First-principles data

Q: What does PBEsol give for NaTl4Br3I2 in C2/m?
A: The polycrystalline transverse sound velocity is 1.025 km s⁻¹ and the Debye temperature from elastic constants is 103.4 K.

Q: What does BLYP give for BaZrSi2O7 in C2?
A: The theoretical minimum direct band gap is 4.579 eV.

Q: What does BEEF-vdW give for In1 Ru2 Ta1 in Fm-3m?
A: The atomic volume is 16.3 Å³ per atom.

Q: What does HISS+SOC give for Au1 Pt1 in P4/nmm?
A: The DOS near E_F (about ±0.2 eV) is 0.453 states/eV per atom and the avg. Fermi velocity v_F is 6.954 10⁵ m/s.

Q: What does PET-MAD-S 1.6 (machine-learned potential) give for Al4 As4 B1 Sb1 in I-4m2?
A: The bulk modulus B is 71 GPa.

Task: estimate the PET-OMat-S (machine-learned potential) result for AlB2-type ScZn₂ (-1% equibiaxial strain in (0001)).
Answer: atomic volume 17.4 Å³ per atom

Q: What does LDA give for Nb1 Pt1 Tl1 in F-43m?
A: The theoretical minimum direct band gap is 0.724 eV.

Q: What does PBEsol give for Cd1 S16 W4 Zn3 in P2?
A: The atomic volume is 19.6 Å³ per atom.